First-principles data

In2GaSb3 (P3m1, #156) was studied in r²SCAN+D4, where its density of states N(E) averaged over approximately EF ± 0.4 eV equals 0.055 states/eV per atom.
A neutral aluminum interstitial (Al_{i}) in AuGaAl (R-3m, #166) (24-atom cell) was studied in PBEsol, where its density of states N(E) averaged over approximately EF ± 0.4 eV equals 0.282 states/eV per atom.
A neutral bismuth-on-antimony antisite (Bi_{Sb}) (site 3 of 3) in BiSb3Te6 (Cm, #8) (30-atom cell) was studied in PBE+D3(BJ), where its density of states N(E) averaged over approximately EF ± 0.4 eV equals 0.184 states/eV per atom.
Within LDA, a neutral S interstitial in TaWS2Se2 (P3m1) (24-atom cell) is found to have a density of states N(E) averaged over approximately EF ± 0.4 eV of 0.305 states/eV per atom.
TaNbVN3 (P-6, #174) was studied in SCAN (remark: doubtful), where its density of states N(E) averaged over approximately EF ± 0.4 eV equals 0.190 states/eV per atom.
A neutral boron vacancy (V_{B}) in GaBBi2 (P3m1, #156) (36-atom cell) was studied in PBEsol, where its density of states N(E) averaged over approximately EF ± 0.4 eV equals 0.240 states/eV per atom.
hexagonal-diamond Ge (P63/mmc) was studied in PBEsol, where its density of states N(E) averaged over approximately EF ± 0.4 eV equals 0.070 states/eV per atom.
A substitutional phosphorus impurity at the germanium site (P_{Ge}) (site 9 of 12) in Ge3C (R3m, #160) (2.78% P) was studied in AM05, where its density of states N(E) averaged over approximately EF ± 0.4 eV equals 0.168 states/eV per atom.
CdCu3O4 (P3m1, #156) was studied in PBE, where its density of states N(E) averaged over approximately EF ± 0.4 eV equals 0.912 states/eV per atom, its spin polarization near the Fermi level equals -16.93 % and its maximum local spin moment equals 0.351 μB.
Within r²SCAN, a substitutional hafnium impurity at the scandium site (Hf_{Sc}) in C14 ScOs2 (1 in 12) is found to have a density of states N(E) averaged over approximately EF ± 0.4 eV of 0.847 states/eV per atom.
Ge substituting for Al in Ga2AlPSb2 (P3m1) (1 in 4) was studied in PBE, where its density of states N(E) averaged over approximately EF ± 0.4 eV equals 0.124 states/eV per atom.
A substitutional silver atom (Ag_{Cu}) in face-centered cubic Cu (12.5% Ag) was studied in vdW-DF-cx (remark: doubtful: the k-mesh, or the interpolation on it, may be too coarse), where its density of states N(E) averaged over approximately EF ± 0.4 eV equals 0.307 states/eV per atom.
Within PBE+D3(BJ), a neutral bismuth vacancy (V_{Bi}) in tetragonal Bi2Pd (27-atom cell) is found to have a density of states N(E) averaged over approximately EF ± 0.4 eV of 0.367 states/eV per atom.
A substitutional antimony impurity at the tin site (Sb_{Sn}) in ordered Sn0.25Ge0.75 (P3m1, #156) (11.1% Sb) was studied in RPBE (remark: doubtful), where its density of states N(E) averaged over approximately EF ± 0.4 eV equals 0.147 states/eV per atom.
Sb substituting for Ge in MoGeSi (I4mm) (1 in 9) was studied in r²SCAN+rVV10, where its density of states N(E) averaged over approximately EF ± 0.4 eV equals 0.165 states/eV per atom.
Within LDA, TiWN (Cm, #8) is found to have a density of states N(E) averaged over approximately EF ± 0.4 eV of 0.398 states/eV per atom.
Within r²SCAN+rVV10, a substitutional antimony impurity at the platinum site (Sb_{Pt}) (next to 2 S and 4 Se) in PtSSe (C2/m, #12) (25% Sb) (remark: doubtful) is found to have a density of states N(E) averaged over approximately EF ± 0.4 eV of 0.288 states/eV per atom.
A substitutional germanium impurity at the silicon site (Ge_{Si}) (next to 4 Al, 1 Si and 5 W) in W2AlSi3 (P4mm, #99) (1 in 12) was studied in optB88-vdW, where its density of states N(E) averaged over approximately EF ± 0.4 eV equals 0.333 states/eV per atom.
Within r²SCAN+rVV10, Li substituting for Cu in CuS (P42/mmc) (1 in 16) is found to have a density of states N(E) averaged over approximately EF ± 0.4 eV of 0.358 states/eV per atom.
Within TPSS, a substitutional hafnium impurity at the zirconium site (Hf_{Zr}) in Zr2TiN3 (P-3m1, #164) (25% Hf) is found to have a density of states N(E) averaged over approximately EF ± 0.4 eV of 0.352 states/eV per atom.
A neutral O vacancy (next to 1 Nb and 1 Zr) in Ba2ZrNbO6 (P4/mmm) (30-atom cell) was studied in PW91, where its density of states N(E) averaged over approximately EF ± 0.4 eV equals 0.270 states/eV per atom.
Within PBE, W2MoN3 (P-6m2, #187) is found to have a density of states N(E) averaged over approximately EF ± 0.4 eV of 0.513 states/eV per atom.
O substituting for N (site 3 of 5) in W4CrN5 (Amm2) (10% O) was studied in PBE, where its density of states N(E) averaged over approximately EF ± 0.4 eV equals 0.568 states/eV per atom, its spin polarization near the Fermi level equals 19.90 %, its net magnetic moment of the simulation cell (spin only) equals 4.196 μB and its maximum local spin moment equals 2.031 μB.
The neutral oxygen interstitial (O_{i}) in Fe (I4/mmm, #139) (32-atom cell) was studied in optB86b-vdW, where its density of states N(E) averaged over approximately EF ± 0.4 eV equals 1.337 states/eV per atom, its spin polarization near the Fermi level equals 2.66 %, its net magnetic moment of the simulation cell (spin only) equals 3.95 μB and its maximum local spin moment equals 1.642 μB.
Sb substituting for Ta in TaMoS2Te2 (P-6m2) (1 in 4) was studied in r²SCAN+rVV10, where its density of states N(E) averaged over approximately EF ± 0.4 eV equals 0.313 states/eV per atom.
Within LDA, MnP-type PtSi is found to have a density of states N(E) averaged over approximately EF ± 0.4 eV of 0.262 states/eV per atom.
A neutral O interstitial in TiZrS2Se2 (P-3m1) (24-atom cell) was studied in rev-vdW-DF2, where its density of states N(E) averaged over approximately EF ± 0.4 eV equals 0.336 states/eV per atom.
RuAl (P4/mmm, #123) (under -2.4% of biaxial strain in the (001) plane) was studied in PBE, where its density of states N(E) averaged over approximately EF ± 0.4 eV equals 0.702 states/eV per atom.
Within PBE, a neutral titanium vacancy (V_{Ti}) in CrTiS4 (Cmmm, #65) (24-atom cell) is found to have a density of states N(E) averaged over approximately EF ± 0.4 eV of 0.604 states/eV per atom, a spin polarization near the Fermi level of 50.40 %, a net magnetic moment of the simulation cell (spin only) of 5.276 μB and a maximum local spin moment of 1.879 μB.
Within PBEsol, a neutral copper-on-aluminum antisite (Cu_{Al}) in PtCuAl4 (I422, #97) (24-atom cell) is found to have a density of states N(E) averaged over approximately EF ± 0.4 eV of 0.377 states/eV per atom.
Within TPSS, As substituting for C (site 3 of 5) in TaSi4C5 (P3m1) (1 in 20) is found to have a density of states N(E) averaged over approximately EF ± 0.4 eV of 0.168 states/eV per atom.
fcc Ni was studied in RPBE, where its density of states N(E) averaged over approximately EF ± 0.4 eV equals 1.510 states/eV per atom, its spin polarization near the Fermi level equals -70.40 % and its maximum local spin moment equals 0.664 μB. In experiments on it, the ordered moment is 0.6 μB (fcc, for Ni, 0 K, neutron diffraction).